DFT results

| Crystal | Symmetry | Theory | Result |
|---|---|---|---|
| ScMn$_{4}$P$_{2}$ | P4$_{2}$/mnm, no. 136 | DFT-r2SCAN | Sc 3d orbital occupancy per atom 2.0; centre of gravity of the occupied Sc 3d states with respect to the Fermi energy -2.52 eV; Mn 3d orbital occupancy per atom 5.8; centre of gravity of the occupied Mn 3d states with respect to the Fermi energy -2.76 eV; P 3p orbital occupancy per atom 4.0; centre of gravity of the occupied P 3p states with respect to the Fermi energy -5.01 eV |
| Cs$_{2}$Se$_{3}$ | Cmc2$_{1}$, no. 36 | r²SCAN+SOC | valence-band spin-splitting energy 17 meV; conduction band spin-splitting energy 2 meV |